DFT results

| Crystal | Space group | Case | Theory | Remark | γ_surf [J m-2] | observed |
|---|---|---|---|---|---|---|
| Ag | R-3m, #166 | (0001) slab, 4.9 Å film | r²SCAN | doubtful: it includes the strain energy of another functional's geometry | 0.9 | Ag (Fm-3m): mean surface energy = 1.12 J/m² (at the melting point) |
| TiAl3-type NbGa3 | - | (100) slab, 9.4 Å film | MACE-MPA-0 (machine-learned potential) | - | 1.5 | - |
| Ti2N | I41/amd | (001) surface, 8.7 Å film | PET-OMat-S (machine-learned potential) | - | 1.9 | - |
| Sc2CSe | R3m, #160 | (11-20) slab, 11.4 Å film | PET-OMAD-S (machine-learned potential) | - | 0.0 | - |
| intermetallic NiCu2 | Immm, #71 | (010) slab, 7.0 Å film | PET-OMat-S (machine-learned potential) | - | 1.9 | - |
| calcium aluminum carbide (CaAl2C2) | P2/m, #10 | (110) slab, 10.0 Å film | r2SCAN+D3(BJ) | doubtful: it includes the strain energy of another functional's geometry | 0.8 | - |
| intermetallic Zr2Al | I4/mcm, #140 | (101) slab, 12.7 Å film | PET-MAD-S 1.6 (machine-learned potential) | - | 1.8 | - |
| HgZn4Se3Te2 | R3m | (11-20) surface, 6.2 Å film | GGA-PBEsol | - | 0.3 | - |